Sc5Se4S(110) slab (I4/m, no. 87), film 12.0 angstroms in thickness; HISS+SOC; work function 2.8 eV
Sr2CuSi (R3m, no. 160); r²SCAN+SOC (remark: doubtful: it includes the strain energy of another functional's geometry); energy of formation -0.4 eV/atom
Sc3SnO (Pm-3m, no. 221), O-site H (H_O), sublattice concentration 1/8; r²SCAN+D3(BJ)-ATM; density of states within about 0.4 eV of the Fermi level 0.838 states/eV per atom
TaGaOCl4 (C2); HISS+SOC; mean electron mass 1.09 m_e